Formula & Symmetry & Functional & Result \\
\hline
rhombohedral Fe$_8$Co$_2$Si & R$\bar{3}$m & r2SCAN & net moment 2.1 μB/atom \\
hexagonal Ba$_3$MgIr$_2$O$_9$ & P6$_3$/mmc & r2SCAN & density 7.77 g/cm³; energy above competing phases 1 meV/atom; cohesive energy 5.31 eV/atom; states at Fermi level 0.30 per eV per atom \\